crystal	space group	system	theory	remark	result
ZrN	Fm-3m	free-standing 0.78 nm diameter [100] nanowire, 18 atoms per repeat, as Zr9N9, 300 K, current along the wire	RPBE on rescaled r2SCAN geometries	not checked against measurements	Sharvin conductance 6.70 G₀; specific ballistic conductance G_b/A 1.08 ×10¹⁵ S/m²; ballistic conductance per unit area relative to bulk 1.05; conductivity relative to bulk at the same constant relaxation time 0.816
MoP	P-6m2	free-standing 1.56 nm diameter [0001] nanowire, 42 atoms per repeat, as Mo21P21, 300 K, current along the wire	r2SCAN	not checked against measurements; magnetic here, unlike the bulk, perhaps spuriously; functionals differ widely on its moments; its moments gain little, and may vanish with more k-points; the k-mesh may miscount a channel	Sharvin conductance 10.2 G₀; specific ballistic conductance G_b/A 0.414 ×10¹⁵ S/m²; ballistic conductance per unit area relative to bulk 0.563; conductivity relative to bulk at the same constant relaxation time 0.253; percentage of ballistic conductance carried by majority-spin electrons 52 %